Calculated properties

compound & symmetry & case & method & calculated E$_{g}$ [eV] \\
\hline
HfSi$_{5}$N$_{8}$ & I$\bar{4}$, #82 & under uniaxial strain of +1.6% in the [001] direction, other dimensions fixed & PBE0@PBE & 5.41 \\